Computed values

Crystal, Symmetry, Functional, Remark, Result, measured
Tb2OSeF2, P63/m, HSE06, -, ε∞ 4.28; refractive index 2.07; refractive index anisotropy (Δn) 0.168; below-bandgap Fresnel reflectance 0.121; electronic polarizability 12.0 Å³ per formula unit, -
K3VO8C, "Cm, #8", HSE06, -, ε∞ 2.48; refractive index 1.57; refractive index anisotropy (Δn) 0.023; below-bandgap Fresnel reflectance 0.050; electronic polarizability 15.2 Å³ per formula unit, -
MnNdPO, "P4/nmm, #129", r2SCAN and HSE06, -, ε∞ 7.75; phonon contribution to the static permittivity 10.9; refractive index 2.78; refractive index anisotropy (Δn) 0.448; below-bandgap Fresnel reflectance 0.222; electronic polarizability 11.6 Å³ per formula unit, -
palladium thiophosphate (Pd3P2S8), "P-3m1, #164", r2SCAN and r2SCAN+rVV10, -, ε∞ 6.45; phonon contribution to the static permittivity 0.82; refractive index 2.54; refractive index anisotropy (Δn) 0.051; below-bandgap Fresnel reflectance 0.189; electronic polarizability 45.7 Å³ per formula unit, -
lithium formate monohydrate (CH3LiO3), "Pna2_1, #33", HSE06, -, ε∞ 2.13; refractive index 1.46; refractive index anisotropy (Δn) 0.155; below-bandgap Fresnel reflectance 0.035; electronic polarizability 4.80 Å³ per formula unit, -
BaO6, "C2/c, #15", GGA-PBEsol, has imaginary modes, ε∞ 6.37; refractive index 2.52; refractive index anisotropy (Δn) 0.729; below-bandgap Fresnel reflectance 0.187; electronic polarizability 19.0 Å³ per formula unit; highest polar longitudinal optical phonon frequency 1253 cm-1, -
β-HfMo2O8, C2/c, r²SCAN, -, ε∞ 4.47; phonon contribution to the static permittivity 8.26; refractive index 2.11; refractive index anisotropy (Δn) 0.065; below-bandgap Fresnel reflectance 0.128; electronic polarizability 18.2 Å³ per formula unit, -
SrZrN2, P4/nmm, r²SCAN, -, ε∞ 6.24; phonon contribution to the static permittivity 20.5; refractive index 2.50; refractive index anisotropy (Δn) 0.048; below-bandgap Fresnel reflectance 0.183; electronic polarizability 10.3 Å³ per formula unit, -
thallium(I) hexafluoroarsenate (TlAsF6), "R-3, #148", HSE06, -, ε∞ 2.31; refractive index 1.52; refractive index anisotropy (Δn) 0.019; below-bandgap Fresnel reflectance 0.042; electronic polarizability 8.78 Å³ per formula unit, -
GdMn3V4O12 (gadolinium manganese vanadium oxide), "R-3, #148", r2SCAN+U and HSE06, has imaginary modes, ε∞ 7.25; refractive index 2.69; refractive index anisotropy (Δn) 0.061; below-bandgap Fresnel reflectance 0.210; electronic polarizability 33.3 Å³ per formula unit; highest polar longitudinal optical phonon frequency 619 cm-1, -
SrY2RhO6 (strontium yttrium rhodium oxide), "P2_1/c, #14", r2SCAN and HSE06, -, ε∞ 4.64; refractive index 2.15; refractive index anisotropy (Δn) 0.164; below-bandgap Fresnel reflectance 0.134; electronic polarizability 17.8 Å³ per formula unit; highest polar longitudinal optical phonon frequency 710 cm-1, -
ScCuSeS, "C2/m, #12", r²SCAN, -, ε∞ 9.55; phonon contribution to the static permittivity 7.48; refractive index 3.09; refractive index anisotropy (Δn) 0.108; below-bandgap Fresnel reflectance 0.261; electronic polarizability 13.8 Å³ per formula unit, -
NiMnCr2O6, R3, HSE06, -, ε∞ 6.14; refractive index 2.48; refractive index anisotropy (Δn) 0.030; below-bandgap Fresnel reflectance 0.180; electronic polarizability 14.5 Å³ per formula unit, -
Bi13O20, I23, r2SCAN and HSE06, -, ε∞ 5.64; phonon contribution to the static permittivity 53.7; refractive index 2.38; refractive index anisotropy (Δn) 0.000; below-bandgap Fresnel reflectance 0.166; electronic polarizability 79.7 Å³ per formula unit, -
Hg3Se2Cl2, "I2_13, #199", HSE06, -, ε∞ 5.25; refractive index 2.29; refractive index anisotropy (Δn) 0.000; below-bandgap Fresnel reflectance 0.154; electronic polarizability 26.0 Å³ per formula unit, -
HoSI, "Pmmn, #59", HSE06, -, ε∞ 4.42; refractive index 2.10; refractive index anisotropy (Δn) 0.202; below-bandgap Fresnel reflectance 0.126; electronic polarizability 12.7 Å³ per formula unit, -
double perovskite SmBa2SbO6, -, HSE06, -, ε∞ 3.83; refractive index 1.96; refractive index anisotropy (Δn) 0.000; below-bandgap Fresnel reflectance 0.105; electronic polarizability 18.0 Å³ per formula unit, -
YScW2N6, C2/c, HSE06, -, ε∞ 6.18; refractive index 2.49; refractive index anisotropy (Δn) 0.152; below-bandgap Fresnel reflectance 0.182; electronic polarizability 22.7 Å³ per formula unit, -
AgP3O8, "C2/m, #12", HSE06, -, ε∞ 2.75; refractive index 1.66; refractive index anisotropy (Δn) 0.062; below-bandgap Fresnel reflectance 0.061; electronic polarizability 12.5 Å³ per formula unit, -
ScGa7N8, Cm, HSE06, -, ε∞ 5.28; refractive index 2.30; refractive index anisotropy (Δn) 0.027; below-bandgap Fresnel reflectance 0.155; electronic polarizability 26.4 Å³ per formula unit, -
Mg2InWO6, P1, r2SCAN+U and HSE06, -, ε∞ 4.26; phonon contribution to the static permittivity 10.8; refractive index 2.06; refractive index anisotropy (Δn) 0.048; below-bandgap Fresnel reflectance 0.120; electronic polarizability 13.9 Å³ per formula unit, -
paralstonite barium calcium carbonate, -, r²SCAN, -, ε∞ 2.69; phonon contribution to the static permittivity 4.89; refractive index 1.64; refractive index anisotropy (Δn) 0.147; below-bandgap Fresnel reflectance 0.059; electronic polarizability 11.5 Å³ per formula unit, "refractive index = 1.672 (paralstonite, at 589 nm, in the basal plane)"
Cr2S3, P-31c, HSE06, -, ε∞ 9.55; refractive index 3.09; refractive index anisotropy (Δn) 0.082; below-bandgap Fresnel reflectance 0.261; electronic polarizability 15.3 Å³ per formula unit, -
Na2Mn2S3 (sodium manganese sulfide), "C2/c, #15", HSE06, -, ε∞ 4.20; refractive index 2.05; refractive index anisotropy (Δn) 0.108; below-bandgap Fresnel reflectance 0.118; electronic polarizability 18.2 Å³ per formula unit, -
Ba4Nb2O9, P63/m, HSE06, -, ε∞ 3.57; refractive index 1.89; refractive index anisotropy (Δn) 0.111; below-bandgap Fresnel reflectance 0.095; electronic polarizability 29.3 Å³ per formula unit, -
Cu4O(PO4)2, P-1, HSE06, -, ε∞ 3.37; refractive index 1.84; refractive index anisotropy (Δn) 0.116; below-bandgap Fresnel reflectance 0.087; electronic polarizability 17.9 Å³ per formula unit, -
PbPtF6 (lead platinum fluoride), "R-3m, #166", r²SCAN, has imaginary modes, ε∞ 3.32; refractive index 1.82; refractive index anisotropy (Δn) 0.115; below-bandgap Fresnel reflectance 0.085; electronic polarizability 11.3 Å³ per formula unit; highest polar longitudinal optical phonon frequency 609 cm-1, -
lithium cadmium borate (LiCdBO3), "P-1, #2", HSE06, -, ε∞ 2.98; refractive index 1.73; refractive index anisotropy (Δn) 0.089; below-bandgap Fresnel reflectance 0.071; electronic polarizability 6.25 Å³ per formula unit, -
BaYInO4, P21/c, r²SCAN, -, ε∞ 4.07; phonon contribution to the static permittivity 13.1; refractive index 2.02; refractive index anisotropy (Δn) 0.023; below-bandgap Fresnel reflectance 0.114; electronic polarizability 13.0 Å³ per formula unit, -
Hf2ZrNi4Sb4 (hafnium zirconium nickel antimonide), "I-42m, #121", r²SCAN, -, ε∞ 17.6; phonon contribution to the static permittivity 3.70; refractive index 4.19; refractive index anisotropy (Δn) 0.056; below-bandgap Fresnel reflectance 0.378; electronic polarizability 44.2 Å³ per formula unit, -
Cs3MnBr5 (cesium manganese bromide), "I4/mcm, #140", HSE06, -, ε∞ 2.82; refractive index 1.68; refractive index anisotropy (Δn) 0.005; below-bandgap Fresnel reflectance 0.064; electronic polarizability 31.1 Å³ per formula unit, -
pyrochlore samarium dititanate, -, HSE06, -, ε∞ 4.96; refractive index 2.23; refractive index anisotropy (Δn) 0.000; below-bandgap Fresnel reflectance 0.145; electronic polarizability 18.2 Å³ per formula unit, -